First-principles data

When oxygen (I4/mmm) is calculated with TPSS, the mean density of states in a window of roughly ±0.2 eV centred on EF is 0.387 states/eV per atom and the average vF is 5.598 10⁵ m/s. When Ag₈Li (P3̄m1) is calculated with DFT-PBEsol, the mean density of states in a window of roughly ±0.2 eV centred on EF is 0.270 states/eV per atom. We ran EV93 on Co₂PtSi₃Ti₃ (Cm) (+3% strain along [001], no Poisson relaxation) and found that its mean density of states in a window of roughly ±0.2 eV centred on EF is 0.713 states/eV per atom. When In2Se (Fmm2) (at 4.5 GPa) is calculated with DFT-HSE06, the mean density of states in a window of roughly ±0.2 eV centred on EF is 0.229 states/eV per atom and the average vF is 12.07 10⁵ m/s. We ran DFT-r2SCAN on CuMoFe2Pt4 (P4/mmm) and found that its mean density of states in a window of roughly ±0.2 eV centred on EF is 0.538 states/eV per atom, its spin polarisation near the Fermi level is -20.84 % and its highest spin magnetic moment among all atomic sites is 3.274 Bohr magnetons. When MgPd₃ (I4/mmm) is calculated with TM (remark: doubtful: the average over energy may be far from the value at the Fermi level itself, and can even change the other way), the mean density of states in a window of roughly ±0.2 eV centred on EF is 0.705 states/eV per atom. When Co₃NiPd₄ (Pmm2) (under uniaxial strain of +1% in the [010] direction) is calculated with DFT-r2SCAN, the mean density of states in a window of roughly ±0.2 eV centred on EF is 0.872 states/eV per atom, the spin polarisation near the Fermi level is -71.65 % and the highest spin magnetic moment among all atomic sites is 2.175 Bohr magnetons. We ran DFT-HSE06 on Ag5PdAl (P1) (at 16 GPa) and found that its mean density of states in a window of roughly ±0.2 eV centred on EF is 0.211 states/eV per atom. When NOSc₂ (R3̄m) is calculated with DFT-r2SCAN, the mean density of states in a window of roughly ±0.2 eV centred on EF is 0.273 states/eV per atom and the average vF is 6.626 10⁵ m/s. When CrH₆Mg (R3̄) is calculated with DFT-r2SCAN, the mean density of states in a window of roughly ±0.2 eV centred on EF is 0.091 states/eV per atom, the spin polarisation near the Fermi level is 29.56 % and the highest spin magnetic moment among all atomic sites is 2.537 Bohr magnetons. When Cu3FeSe2S2 (Cmm2) is calculated with DFT-PBEsol, the mean density of states in a window of roughly ±0.2 eV centred on EF is 0.355 states/eV per atom, the spin polarisation near the Fermi level is 95.71 % and the highest spin magnetic moment among all atomic sites is 2.486 Bohr magnetons. When MnPd₄Ti₃ (P4/mmm) ((001)-plane biaxial strain: -0.8%) is calculated with SG4, the mean density of states in a window of roughly ±0.2 eV centred on EF is 0.625 states/eV per atom, the strain-induced change in total energy is 0.899 meV/atom and the ⟨σ∥⟩ (tension positive) is -1.273 GPa. We ran DFT-HSE06 on L12 FePd₃ and found that its mean density of states in a window of roughly ±0.2 eV centred on EF is 0.342 states/eV per atom, its spin polarisation near the Fermi level is -37.36 % and its highest spin magnetic moment among all atomic sites is 3.755 Bohr magnetons. Measurements on it find an ordered moment of 2.73 μB (AuCu3 type, for Fe, literature value, atomic order possibly incomplete). We ran DFT-r2SCAN on Ba₆BiGaSb (P6̄) and found that its mean density of states in a window of roughly ±0.2 eV centred on EF is 1.002 states/eV per atom. When C₆SiSn₃ (R3m) is calculated with r2SCAN+rVV10, the mean density of states in a window of roughly ±0.2 eV centred on EF is 0.190 states/eV per atom. When Zr6WPd (I4/mmm) (on the lattice of Nb6WPd) is calculated with AM05, the mean density of states in a window of roughly ±0.2 eV centred on EF is 1.206 states/eV per atom.